DFT results

formula & case & functional & remark & ⟨σ_ion v⟩ for Maxwellian electrons at kT_e = 2 eV [m³/s] & ⟨σ_ion v⟩ for Maxwellian electrons at kT_e = 3 eV [m³/s] & ⟨σ_ion v⟩ for Maxwellian electrons at kT_e = 5 eV [m³/s] & ⟨σ_ion v⟩ for Maxwellian electrons at kT_e = 10 eV [m³/s] \\
\hline
gaseous InF2(OH) & name: difluoro(hydroxo)indium & binary-encounter-Bethe (BEB) theory on Hartree-Fock orbitals with an ωB97M-V threshold & not checked against measurements & 3e-17 & 4.1e-16 & 4.1e-15 & 3e-14 \\
gaseous InF2Cl & name: chlorodifluoroindium & binary-encounter-Bethe (BEB) theory on Hartree-Fock orbitals with an ωB97M-V threshold & not checked against measurements & 5.1e-17 & 6.6e-16 & 6e-15 & 4e-14 \\
gaseous Si(NCO)4 & name: tetrakis(isocyanato)silane & binary-encounter-Bethe (BEB) theory on Hartree-Fock orbitals with an ωB97M-V threshold & not checked against measurements & 1.5e-16 & 1.6e-15 & 1.3e-14 & 8.7e-14 \\
gaseous SiMe(OH)3 & name: trihydroxy(methyl)silane & binary-encounter-Bethe (BEB) theory on Hartree-Fock orbitals with an ωB97M-V threshold & not checked against measurements & 8.4e-17 & 9.7e-16 & 8.5e-15 & 5.6e-14 \\
gaseous GaMe(NH2)2 & name: diamido(methyl)gallium & binary-encounter-Bethe (BEB) theory on Hartree-Fock orbitals with an ωB97M-V threshold & not checked against measurements & 3.2e-16 & 2.4e-15 & 1.5e-14 & 7.5e-14 \\
gaseous GaEtCl2 & name: dichloro(ethyl)gallium & binary-encounter-Bethe (BEB) theory on Hartree-Fock orbitals with an ωB97M-V threshold & not checked against measurements & 2.1e-16 & 2.1e-15 & 1.6e-14 & 9.3e-14 \\
gaseous GeF2I2 & name: difluorodiiodogermane & binary-encounter-Bethe (BEB) theory on Hartree-Fock orbitals with an ωB97M-V threshold & not checked against measurements & 3.7e-16 & 3.2e-15 & 2e-14 & 1e-13 \\
gaseous WMe5 & name: pentamethyltungsten & binary-encounter-Bethe (BEB) theory on Hartree-Fock orbitals with an ωB97M-V threshold & not checked against measurements; Hartree-Fock's electronic state may differ from DFT's & 7.6e-16 & 4.9e-15 & 2.9e-14 & 1.5e-13 \\
gaseous B(CO) & name: carbonylboron & binary-encounter-Bethe (BEB) theory on Hartree-Fock orbitals with an ωB97M-V threshold & not checked against measurements & 1.4e-16 & 1e-15 & 6.2e-15 & 3.1e-14 \\
gaseous RuCpH & name: (cyclopentadienyl)hydridoruthenium & binary-encounter-Bethe (BEB) theory on Hartree-Fock orbitals with an ωB97M-V threshold & not checked against measurements; Hartree-Fock's electronic state may differ from DFT's & 1e-15 & 5.8e-15 & 3e-14 & 1.3e-13 \\
gaseous SeO & name: selenium monoxide & binary-encounter-Bethe (BEB) theory on Hartree-Fock orbitals with an ωB97M-V threshold & not checked against measurements & 1.5e-16 & 1.2e-15 & 7.2e-15 & 3.6e-14 \\
gaseous BMe2(NEt2) & name: (diethylamino)dimethylborane & binary-encounter-Bethe (BEB) theory on Hartree-Fock orbitals with an ωB97M-V threshold & not checked against measurements & 3.8e-16 & 3.2e-15 & 2.3e-14 & 1.3e-13 \\
gaseous SnCl2(PMe3) & name: dichloro(trimethylphosphine)tin & binary-encounter-Bethe (BEB) theory on Hartree-Fock orbitals with an ωB97M-V threshold & not checked against measurements & 8.2e-16 & 5.8e-15 & 3.4e-14 & 1.7e-13 \\
gaseous PdI2 & name: palladium diiodide & binary-encounter-Bethe (BEB) theory on Hartree-Fock orbitals with an ωB97M-V threshold & not checked against measurements; Hartree-Fock's electronic state may differ from DFT's & 8.3e-16 & 5.7e-15 & 3.1e-14 & 1.3e-13 \\
gaseous TaH2F & name: fluorodihydridotantalum & binary-encounter-Bethe (BEB) theory on Hartree-Fock orbitals with an ωB97M-V threshold & not checked against measurements; Hartree-Fock's electronic state may differ from DFT's & 4.3e-16 & 2.6e-15 & 1.3e-14 & 5.8e-14 \\
gaseous FeF(CO)3 & name: tricarbonylfluoroiron & binary-encounter-Bethe (BEB) theory on Hartree-Fock orbitals with an ωB97M-V threshold & not checked against measurements; Hartree-Fock's electronic state may differ from DFT's; a ground state's spin is unsure & 2e-16 & 1.3e-15 & 8.4e-15 & 5.2e-14 \\
gaseous AlMe(NiPr2) & name: (diisopropylamido)(methyl)aluminium & binary-encounter-Bethe (BEB) theory on Hartree-Fock orbitals with an ωB97M-V threshold & not checked against measurements & 1.2e-15 & 6.6e-15 & 3.6e-14 & 1.7e-13 \\
gaseous TiF4(py) & name: tetrafluoro(pyridine)titanium & binary-encounter-Bethe (BEB) theory on Hartree-Fock orbitals with an ωB97M-V threshold & not checked against measurements; Hartree-Fock's electronic state may differ from DFT's & 1.5e-16 & 1.5e-15 & 1.2e-14 & 8.2e-14 \\
gaseous Ge(OMe) & name: methoxogermanium & binary-encounter-Bethe (BEB) theory on Hartree-Fock orbitals with an ωB97M-V threshold & not checked against measurements & 8.8e-16 & 4.1e-15 & 1.7e-14 & 6.8e-14 \\
gaseous ZrCl(OMe)2 & name: chlorodimethoxozirconium & binary-encounter-Bethe (BEB) theory on Hartree-Fock orbitals with an ωB97M-V threshold & not checked against measurements; Hartree-Fock's electronic state may differ from DFT's & 7.7e-16 & 4.2e-15 & 2.3e-14 & 1.1e-13 \\
gaseous TeF3 & name: tellurium trifluoride & binary-encounter-Bethe (BEB) theory on Hartree-Fock orbitals with an ωB97M-V threshold & not checked against measurements & 5e-17 & 5e-16 & 4.3e-15 & 2.9e-14 \\
gaseous NbO(OMe)2 & name: dimethoxooxoniobium & binary-encounter-Bethe (BEB) theory on Hartree-Fock orbitals with an ωB97M-V threshold & not checked against measurements; Hartree-Fock's electronic state may differ from DFT's & 3.9e-16 & 2.6e-15 & 1.6e-14 & 8.5e-14 \\
gaseous Zr(vinyl)(OMe)3 & name: trimethoxo(vinyl)zirconium & binary-encounter-Bethe (BEB) theory on Hartree-Fock orbitals with an ωB97M-V threshold & not checked against measurements; Hartree-Fock's electronic state may differ from DFT's & 4.9e-16 & 3.9e-15 & 2.6e-14 & 1.4e-13 \\
gaseous AsH2(OSiMe3) & name: (trimethylsiloxy)arsine & binary-encounter-Bethe (BEB) theory on Hartree-Fock orbitals with an ωB97M-V threshold & not checked against measurements & 3.3e-16 & 2.9e-15 & 2.1e-14 & 1.1e-13 \\
gaseous nPrCOOH & name: butyric acid & binary-encounter-Bethe (BEB) theory on Hartree-Fock orbitals with an ωB97M-V threshold & not checked against measurements & 1.2e-16 & 1.3e-15 & 1.1e-14 & 6.8e-14 \\
gaseous GeH3(vinyl) & name: vinylgermane & binary-encounter-Bethe (BEB) theory on Hartree-Fock orbitals with an ωB97M-V threshold & not checked against measurements & 2.1e-16 & 1.9e-15 & 1.3e-14 & 6.7e-14 \\
gaseous MoO2Cl2(OH2) & name: aquadichlorodioxomolybdenum & binary-encounter-Bethe (BEB) theory on Hartree-Fock orbitals with an ωB97M-V threshold & not checked against measurements; Hartree-Fock's electronic state may differ from DFT's & 1.2e-16 & 1.4e-15 & 1.2e-14 & 7.8e-14 \\
gaseous SeEt2 & name: diethylselenium & binary-encounter-Bethe (BEB) theory on Hartree-Fock orbitals with an ωB97M-V threshold & not checked against measurements & 7.3e-16 & 4.5e-15 & 2.5e-14 & 1.2e-13 \\
gaseous RuH(PF3) & name: hydrido(trifluorophosphine)ruthenium & binary-encounter-Bethe (BEB) theory on Hartree-Fock orbitals with an ωB97M-V threshold & not checked against measurements; Hartree-Fock's electronic state may differ from DFT's & 4.7e-16 & 3e-15 & 1.7e-14 & 7.8e-14 \\
gaseous GaMe2(SH) & name: dimethyl(sulfanyl)gallium & binary-encounter-Bethe (BEB) theory on Hartree-Fock orbitals with an ωB97M-V threshold & not checked against measurements & 3.8e-16 & 3e-15 & 1.9e-14 & 9.4e-14 \\
gaseous NEtMe & name: ethylmethylaminyl radical & binary-encounter-Bethe (BEB) theory on Hartree-Fock orbitals with an ωB97M-V threshold & not checked against measurements & 1.5e-16 & 1.4e-15 & 1e-14 & 6.1e-14 \\
gaseous ZnEt(OSiH3) & name: ethyl(siloxo)zinc & binary-encounter-Bethe (BEB) theory on Hartree-Fock orbitals with an ωB97M-V threshold & not checked against measurements & 2.3e-16 & 2.1e-15 & 1.5e-14 & 8.5e-14 \\